| crystal | symmetry | functional | density of states within about 0.2 eV of the Fermi level [states/eV per atom] | shear modulus (Hill average) [GPa] | Young's modulus (Hill average) [GPa] | elastic constant C11 [GPa] | elastic constant C12 [GPa] | elastic constant C13 [GPa] |
|---|---|---|---|---|---|---|---|---|
| hexagonal AlAsHf4N2 | P-6m2, no. 187 | PBEsol | 0.317 | 109.2 | 270.5 | 286.9 | 98.17 | 120.3 |